Simulation summary

Within r²SCAN, monoclinic lanthanum rhodium fluoride (LaRhF7) in No. 14 is found to have a mean La Bader volume of 17.8 Å3, a mean Rh Bader volume of 10.5 Å3 and a mean F Bader volume of 15.1 Å3. Within r²SCAN, monoclinic intermetallic Ta5Nb4Al in No. 12 is found to have a volume-specific absorption cross-section σ_abs/V of a small sphere in H₂O (400–700 nm) of 15 μm²/μm³ and a volume-specific absorption cross-section σ_abs/V of a small sphere in H₂O (700–1350 nm) of 3.0 μm²/μm³. Within r2SCAN+rVV10, triclinic ZnSb2F12 (zinc hexafluoroantimonate) in No. 2 is found to have a m_dh* of 16 m_e, an effective density of states at the valence band edge at 300 K of 1.6e+21 cm⁻³ and an energy separation between the two highest valence bands of 0.00 eV. Within r2SCAN+rVV10, triclinic C16H28Cl6MnN4 in No. 2 is found to have a ⟨q_Bader⟩(N) of -1.12 e, a ⟨q_Bader⟩(H) of 0.25 e, a ⟨q_Bader⟩(Mn) of 1.43 e, a ⟨q_Bader⟩(C) of 0.04 e and a ⟨q_Bader⟩(Cl) of -0.77 e.